crystal & space group & system & functional & mean density of states in a window of roughly ±0.4 eV centred on E$_F$ [states/eV per atom] \\
\hline
intermetallic Zr$_4$WZn$_3$ & P4/mmm & point defect Ni$_\text{Zn}$ (next to 1 W, 5 Zn and 8 Zr), 1-in-12 replacement & r2SCAN & 0.727 \\